Relaxed structures from a DFT study of these cases:
- an inhibitor layer of pinacolborane (bound by HBpin → BC6H12O2* + ½ H2) on bare W(110)
- a full inhibitor layer of pinacolborane (bound by HBpin → BC6H12O2* + ½ H2) on bare W(110)

They can include metastable forms and reference structures, such as a clean host or a free molecule. Learned potentials proposed many of the starting structures, and made any amorphous part.

A slab (B3C18H36O6W84), relaxed in r2SCAN+rVV10 with the first 42 atoms held:
147
Lattice="12.9382 0 0 -5.9863 11.47 0 0 0 25" pbc="T T F"
W 3.862 0.273 6
W 11.586 0.819 6
W 6.373 1.365 6
W 1.159 1.912 6
W 8.883 2.458 6
W 3.669 3.004 6
W -1.545 3.55 6
W 6.179 4.096 6
W 0.965 4.643 6
W 8.69 5.189 6
W 3.476 5.735 6
W -1.738 6.281 6
W 5.986 6.827 6
W 0.772 7.374 6
W 8.497 7.92 6
W 3.283 8.466 6
W -1.931 9.012 6
W 5.793 9.558 6
W 0.579 10.104 6
W -4.635 10.651 6
W 3.09 11.197 6
W 0 0 8.235
W 7.724 0.546 8.235
W 2.51 1.092 8.235
W 10.235 1.639 8.235
W 5.021 2.185 8.235
W -0.193 2.731 8.235
W 7.531 3.277 8.235
W 2.317 3.823 8.235
W 10.042 4.37 8.235
W 4.828 4.916 8.235
W -0.386 5.462 8.235
W 7.338 6.008 8.235
W 2.124 6.554 8.235
W -3.09 7.101 8.235
W 4.635 7.647 8.235
W -0.579 8.193 8.235
W 7.145 8.739 8.235
W 1.931 9.285 8.235
W -3.283 9.832 8.235
W 4.441 10.378 8.235
W -0.772 10.924 8.235
W 0.545 10.109 10.434
W 3.851 0.271 10.478
W 11.581 0.807 10.481
W 6.375 1.366 10.463
W 1.163 1.92 10.477
W 8.893 2.465 10.476
W 3.673 3.01 10.476
W -1.546 3.54 10.469
W 6.183 4.097 10.468
W 0.972 4.65 10.479
W 8.695 5.193 10.481
W 3.477 5.745 10.489
W -1.731 6.269 10.471
W 5.991 6.811 10.466
W 0.768 7.381 10.472
W 8.491 7.937 10.456
W 3.289 8.465 10.484
W -1.94 9.002 10.491
W 5.782 9.558 10.483
W -4.632 10.662 10.463
W 3.082 11.192 10.476
W 7.75 0.554 12.62
W 2.502 1.105 12.638
W 10.254 1.609 12.645
W 5.012 2.198 12.625
W -0.172 2.715 12.626
W 7.529 3.27 12.619
W 4.825 4.919 12.646
W -0.338 5.452 12.59
W 7.33 6.006 12.647
W 7.157 8.75 12.561
W 1.903 9.298 12.614
W -0.748 10.937 12.608
W 6.948 11.468 12.631
W 2.337 3.834 12.653
W 10.067 4.317 12.723
W 2.139 6.574 12.687
W -3.111 7.084 12.668
W 4.639 7.606 12.677
W -0.581 8.179 12.706
W -3.303 9.875 12.712
W 4.463 10.397 12.725
B -2.459 8.239 14.462
B 2.958 8.722 14.48
O 4.422 8.926 14.53
B 9.36 5.989 14.592
O 10.205 4.844 14.842
H -0.944 11.053 14.803
O -3.304 9.256 14.998
H 7.61 3.569 15.162
O -1.237 8.252 15.173
H 0.562 10.174 15.286
H 6.199 7.216 15.539
H 3.274 0.318 15.62
H 9.451 2.364 15.564
H 6.886 9.553 15.632
C -0.414 10.519 15.618
O 8.495 6.095 15.68
O 2.535 8.615 15.799
H 5.7 10.853 15.792
H 3.363 11.17 15.813
H 11.154 2.545 15.994
H 4.569 6.713 16.021
C 4.881 8.854 15.966
C -1.233 9.362 16.147
C 7.483 3.965 16.176
C 10.024 4.354 16.215
H 6.529 4.493 16.203
C 5.362 7.441 16.203
C 5.982 9.866 16.163
C 10.139 2.848 16.259
C -2.751 9.717 16.281
H -0.282 11.283 16.389
C 8.606 4.922 16.544
C -3.071 11.185 16.456
H -4.153 11.314 16.516
H -0.835 4.697 16.565
C 3.538 9.18 16.681
C 3.273 10.678 16.786
H 7.443 3.116 16.861
H -1.844 6.094 16.927
C -1.787 5.007 16.999
H 2.253 10.826 17.147
H 5.714 7.341 17.233
H -3.268 7.824 17.175
H 0.461 8.568 17.157
H 6.216 9.94 17.229
H 9.924 2.494 17.272
C -3.45 8.883 17.341
H -4.525 9.045 17.278
H 3.359 0.093 17.381
C -0.568 8.83 17.404
H 3.961 11.154 17.487
H -1.07 7.944 17.788
H -1.809 4.711 18.049
C 8.439 5.36 17.988
H 3.405 7.436 17.956
C 3.404 8.521 18.041
H 7.433 5.759 18.129
H -0.563 9.596 18.184
H 9.158 6.124 18.275
H -3.109 9.158 18.341
H 2.466 8.831 18.503
H 8.559 4.502 18.653
H 4.222 8.828 18.697
